Computed values

With r2SCAN meta-GGA, we obtain for the neutral V_Ge defect (site 2 of 3) in IrGe₂ (C2/m, #12) (36-atom supercell) a mean radial displacement of the defect's first coordination shell (positive outward) of 0.118 Å and a displacement d_max of the most displaced host atom of 0.262 Å. With HSEsol+SOC, we obtain for the (110) surface of WIr2Ga (P4/mmm) (10.0 Å film) a work function Φ of 4.84 eV. Calculations on CoCu (P4/nmm, #129) with DFT (PBEsol) yield a c13 of 165.8 GPa, a c33 of 245.6 GPa, a c44 of 120.5 GPa, a maximum atom-resolved spin moment of 1.606 μB, a Poisson's ratio ν_H in the Hill approximation of 0.315 and a polycrystalline P-wave velocity of 5.650 km s⁻¹. Calculations on Au₄Cu (C2/m, #12) with AM05 yield a mean density of states in a window of roughly ±0.4 eV centred on E_F of 0.295 states/eV per atom. Calculations on the (100) surface of KH2MnPO5 (Pmn21) (8.5 Å film) with LDA+U (remark: not the ground state) yield an ionisation energy of 5.51 eV. Calculations on CrFe₃Sb₄(101̄0) surface (P3̄m1, #164) (10.2 Å slab) with HSEsol yield a theoretical band gap of 0.00 eV. Calculations on K2YScTe8 (P422) with r2SCAN meta-GGA yield a bulk modulus of 30 GPa. Calculations on the Ga_Co defect (6-fold site) in Ti₄Co₇Ge₆ (Im3̄m, #229) (sublattice concentration 1/14) with DFT (PBEsol) yield a mean density of states in a window of roughly ±0.4 eV centred on E_F of 0.889 states/eV per atom. Calculations on a neutral N vacancy in Ti2N (P-3m1) (27-atom cell, N-rich) with r2SCAN meta-GGA yield a ΔE_f of 4.46 eV. Calculations on the N_C defect (5-fold site) in CsNaC₂ (Pbcm, #57) (sublattice concentration 1/16) with r2SCAN meta-GGA (remark: doubtful: the moment doesn't fit the electron count, so bands are partly filled on this k-mesh) yield a total spin moment m_s of the cell of 0.778 μB and a maximum atom-resolved spin moment of 0.063 μB. Calculations on B2 potassium fluoride with WC yield a formation energy from the elements of -2.77 eV atom⁻¹. In experiments on KF (Fm-3m), the formation enthalpy is -567.3 kJ/mol (298 K). With HSE06 hybrid DFT, we obtain for NbGa(001) surface (I4₁/amd, #141) (14.8 Å slab) (remark: doubtful: it includes the strain energy of another functional's geometry) a surface energy σ of 2.37 J m⁻². With CHGNet 0.3.0 (machine-learned potential), we obtain for Ti₂VO₆ (Pnnm, #58) a cell volume per atom of 11.3 A^3/atom. Calculations on Pd3PtCu2Al2 (Fmm2) with r2SCAN meta-GGA yield a theoretical band gap of 0.00 eV. With DFT (PBEsol), we obtain for FrLi₂As (Pmmn, #59) a formation energy from the elements of -0.55 eV atom⁻¹. With r2SCAN meta-GGA, we obtain for In₃Ga₄Ge₂(101̄0) surface (P6̄2m, #189) (18.8 Å slab) a theoretical band gap of 0.00 eV. Calculations on SnGe₃ (I4̄2d, #122) with r2SCAN meta-GGA yield a cell parameter a of 5.914 Å and a unit-cell edge length c of 11.74 Å. With MS0, we obtain for Pb3Sn2S2Se3 (R3m) (remark: doubtful: the gap is so narrow that the bands may be crossed or inverted) a theoretical minimum vertical band gap of 0.139 eV. With DFT-LDA, we obtain for the Cu_Ag defect in Mg₄Pt₂Ag (R3̄m, #166) (sublattice concentration 1/4) (remark: doubtful: it includes the strain energy of another functional's geometry) an energy of substitution of 0.37 eV. With HSE06 hybrid DFT, we obtain for WRu₆Al₅(010) surface (Cmmm, #65) (19.0 Å slab) a theoretical band gap of 0.00 eV. With r2SCAN+D3(BJ), we obtain for the neutral Auᵢ defect in K₄AgAuP₂ (C2/m, #12) (vs. pure elements, 32 atoms/cell) (remark: doubtful) a ΔE_f of 1.69 eV. With OFR2, we obtain for La₃Ni (Pnma, #62) a theoretical band gap of 0.00 eV. With DFT (PBEsol), we obtain for the neutral V_S defect (site 2 of 3) in Na₅InS₄ (P2₁/m, #11) (40-atom supercell) a theoretical largest E_g near the Fermi energy of 1.529 eV and a theoretical energy separation between the highest filled and lowest empty states of 1.529 eV. Calculations on Hf₂In₄Ga(100) surface (P4/mbm, #127) (5.0 Å slab) with DFT (PBEsol) yield a surface energy σ of 1.27 J m⁻². With MACE-MPA-0 (machine-learned potential), we obtain for scandium dioxide (C2/m, #12) a formation energy from the elements of -3.01 eV atom⁻¹. With DFT-LDA, we obtain for Ag substituting for Hg (site 3 of 5) in Hg5ZnTe6 (P3m1) (1 in 15) (remark: doubtful: it includes the strain energy of another functional's geometry) an energy of substitution of 0.43 eV. Calculations on the neutral Mn_Si defect in MnFeSi₂ (P4/mmm, #123) (32-atom supercell) with DFT (PBEsol) yield a mean density of states in a window of roughly ±0.4 eV centred on E_F of 0.735 states/eV per atom, a spin polarisation near the Fermi level of 8.06 %, a total spin moment m_s of the cell of 1.469 μB and a maximum atom-resolved spin moment of 2.211 μB. With r2SCAN meta-GGA, we obtain for the neutral Baᵢ defect in BaMg₆Zn₄ (P6̄m2, #187) (33-atom supercell) a mean density of states in a window of roughly ±0.4 eV centred on E_F of 0.374 states/eV per atom. With DFT (PBEsol), we obtain for the Cr_Al defect (next to 8 Al and 4 Ti) in r-TiAl₂ (sublattice concentration 1/16) an energy of substitution of 1.12 eV. Calculations on SrFeB(100) surface (P4/nmm, #129) (7.4 Å slab) with DFT (PBEsol) yield a magnetization M of 0.18 μ_B/atom. Calculations on Ba₂Ga₂SnGeSb₆ (Pm, #6) with optB86b-vdW (remark: doubtful: it includes the strain energy of another functional's geometry) yield a formation energy from the elements of -0.32 eV atom⁻¹. Calculations on V₄CrCo (P4/mmm, #123) with r2SCAN+rVV10 yield a mean density of states in a window of roughly ±0.2 eV centred on E_F of 0.838 states/eV per atom.